DFT results

formula, case, functional, remark, result
the gas-phase reaction Se(OiPr)2 + H2O → Se(OH)(OiPr) + iPrOH, -, ωB97M(2)//PBE0-D3(BJ), not checked against measurements, reaction enthalpy at 298 K 19.9 kJ/mol
gas-phase reaction Bi(NEtMe)3 → Bi(NHMe)(NEtMe)2 + C2H4, -, PBE0-D3(BJ), not checked against measurements, reaction enthalpy at 298 K 95.8 kJ/mol; reaction entropy at 298 K and 1 bar 175 J/(mol K)
gas-phase addition pathway from OsO4 + H2O to OsO3(OH)2, -, r2SCAN-D4//ωB97X-D3(BJ), not checked against measurements, reaction enthalpy at 298 K 59.8 kJ/mol
gas-phase reaction Ta(OEt)5 → TaH(OEt)4 + MeCHO, -, r2SCAN-D4//PBE0-D3(BJ), not checked against measurements, reaction enthalpy at 298 K 198.4 kJ/mol
vapor-phase conversion of MoF6 to Mo(N(CH3)2)F5 by ligand exchange with SiH3N(CH3)2 (byproduct SiH3F), -, PW6B95-D3(BJ)//ωB97X-D3(BJ), not checked against measurements, reaction enthalpy at 298 K -101.1 kJ/mol
the gas-phase reaction AlH2(NCO) → AlH + HNCO, -, PBE0-D3(BJ), not checked against measurements, reaction enthalpy at 298 K 259.4 kJ/mol; reaction entropy at 298 K and 1 bar 133 J/(mol K)
gas-phase oxidative addition of NH3 to RuCl2(CO)2 to form RuH(NH2)Cl2(CO)2, -, PBE0-D3(BJ)//ωB97X-D3(BJ), the same calculation in ωB97M-V missed its lab check on transition metals' reaction enthalpies, reaction enthalpy at 298 K 62.9 kJ/mol
the gas-phase ligand exchange ZnCl2 + Al(C2H5)3 → Zn(C2H5)Cl + Al(C2H5)2Cl, -, CCSD(T)//ωB97X-D3(BJ), not checked against measurements, reaction enthalpy at 298 K -53.6 kJ/mol
gas-phase oxidative addition of N2H4 to RhCl(CO)2 to form Rh(NH2)2Cl(CO)2, -, ωB97M-V//ωB97X-D3(BJ), this method missed its lab check on transition metals' reaction enthalpies, reaction enthalpy at 298 K -32.2 kJ/mol; Gibbs energy of reaction at 100 °C and 1 bar 28.2 kJ/mol; Gibbs energy of reaction at 200 °C and 1 bar 44.1 kJ/mol; Gibbs energy of reaction at 300 °C and 1 bar 59.6 kJ/mol; Gibbs energy of reaction at 400 °C and 1 bar 74.8 kJ/mol
gas-phase ligand-exchange reaction CrO2Cl2 + Al(CH3)3 → CrO2(CH3)Cl + Al(CH3)2Cl, -, PBE0-D3(BJ)//ωB97X-D3(BJ), "not checked against measurements; a species has a lower, rearranged form", reaction enthalpy at 298 K -87.7 kJ/mol
the gas-phase reaction WCl5 → WCl4 + Cl, -, ωB97M-V//PBE0-D3(BJ), spin-orbit coupling is treated only roughly, reaction enthalpy at 298 K 255.7 kJ/mol
gas-phase reaction MoCl5 → MoCl4 + Cl, -, CCSD(T)//PBE0-D3(BJ), -, reaction enthalpy at 298 K 174.6 kJ/mol
gas-phase reaction CH3CHNCH3 → CH3CHN + CH3, -, r2SCAN+rVV10//PBE0-D3(BJ), -, reaction enthalpy at 298 K 282.9 kJ/mol
the gas-phase reaction SiH3Cl → SiH2Cl + H, -, ωB97M(2)//PBE0-D3(BJ), not checked against measurements, reaction enthalpy at 298 K 386.3 kJ/mol
the gas-phase reaction Ir(hfac)(CO)2 → Ir(CF3)(CO)2 + CF3C(O)CHCO, hfac: hexafluoroacetylacetonate, r2SCAN+rVV10//PBE0-D3(BJ), not checked against measurements, reaction enthalpy at 298 K 286.0 kJ/mol
the gas-phase ligand exchange MoO2Br2 + SiCl4 → MoO2BrCl + SiBrCl3, -, r2SCAN-D4//ωB97X-D3(BJ), not checked against measurements, reaction enthalpy at 298 K 11.6 kJ/mol
gas-phase reaction cyclo[C(CH3)(SiI3)CHCHCHCH] → MeCp + SiI3, -, RPBE//PBE0-D3(BJ), not checked against measurements, reaction enthalpy at 298 K 168.2 kJ/mol
gas-phase reaction AlH2(OEt) → AlH2(OH) + C2H4, -, ωB97M-V//PBE0-D3(BJ), not checked against measurements, reaction enthalpy at 298 K 51.8 kJ/mol; Gibbs energy of reaction at 298 K and 1 bar 9 kJ/mol; Gibbs energy of reaction at 500 K and 1 bar -21 kJ/mol; Gibbs energy of reaction at 700 K and 1 bar -51 kJ/mol
the gas-phase insertion CuI + SiH2 → Cu(SiH2I), -, r2SCAN-D4//ωB97X-D3(BJ), the same calculation in ωB97M-V missed its lab check on transition metals' reaction enthalpies, reaction enthalpy at 298 K -242.5 kJ/mol
bimolecular gas-phase abstraction step CH3 + WCl6 → CH3Cl + WCl5, -, CCSD(T)//ωB97X-D3(BJ), the same calculation in ωB97M-V missed its lab check on transition metals' reaction enthalpies; strong spin-orbit coupling is left out, reaction enthalpy at 298 K -135.9 kJ/mol
gas-phase reaction NiCl2 + NH3 → NiCl(NH2) + HCl, -, ωB97M-V//PBE0-D3(BJ), not checked against measurements, reaction enthalpy at 298 K 83.2 kJ/mol; Gibbs energy of reaction at 298 K and 1 bar 80 kJ/mol; Gibbs energy of reaction at 500 K and 1 bar 77 kJ/mol; Gibbs energy of reaction at 700 K and 1 bar 73 kJ/mol
gas-phase reaction MoF6 + SiH(NH2)3 → MoHF5 + SiF(NH2)3, second reactant: a molecular model of a hydride on nitride; surface modeled: silicon nitride, PBE0-D3(BJ)//ωB97X-D3(BJ), not checked against measurements, reaction enthalpy at 298 K -47.3 kJ/mol
gas-phase reaction NbI5 + H2O → NbI4(OH) + HI, -, CCSD(T)//PBE0-D3(BJ), not checked against measurements, reaction enthalpy at 298 K 2.9 kJ/mol
gas-phase reaction Ir(EtCp)(CO)2 + NH3 → Ir(NH2)(CO)2 + EtCpH, -, PBE0-D3(BJ), not checked against measurements, reaction enthalpy at 298 K 155.7 kJ/mol; reaction entropy at 298 K and 1 bar 30 J/(mol K)
gas-phase reaction SiF3(NHEt) → SiHF3 + HN=CHMe, -, CCSD(T)//PBE0-D3(BJ), not checked against measurements, reaction enthalpy at 298 K 161.3 kJ/mol
gas-phase reaction GaMe2(NiPr2) → GaHMe2 + iPrN=CMe2, -, CCSD(T)//PBE0-D3(BJ), not checked against measurements, reaction enthalpy at 298 K 120.2 kJ/mol
the gas-phase protolysis SiH2Cl2 + N2H4 → SiH2ClNHNH2 + HCl, -, PBE0-D3(BJ)//ωB97X-D3(BJ), -, reaction enthalpy at 298 K 27.9 kJ/mol
gas-phase reaction PEt3 + NH3 → PEt2(NH2) + C2H6, -, ωB97M(2)//PBE0-D3(BJ), not checked against measurements, reaction enthalpy at 298 K -20.1 kJ/mol
gas-phase reaction WO2Br2 + H2 → WO2HBr + HBr, -, ωB97M(2)//PBE0-D3(BJ), not checked against measurements, reaction enthalpy at 298 K 125.8 kJ/mol
gas-phase abstraction Pt(MeCp)(CH3)3 + NH2 → Pt(MeCp)(CH2)(CH3)2 + NH3, -, PW6B95-D3(BJ)//ωB97X-D3(BJ), the same calculation in ωB97M-V missed its lab check on transition metals' reaction enthalpies, reaction enthalpy at 298 K -31.0 kJ/mol
gas-phase reaction V(OEt)4 + H2O → V(OH)(OEt)3 + EtOH, -, PBE0-D3(BJ), not checked against measurements, reaction enthalpy at 298 K 14.8 kJ/mol; reaction entropy at 298 K and 1 bar 28 J/(mol K)
gas-phase reaction SeH(OSiMe3) → Se + SiMe3(OH), -, r2SCAN-D4//PBE0-D3(BJ), not checked against measurements, reaction enthalpy at 298 K 93.1 kJ/mol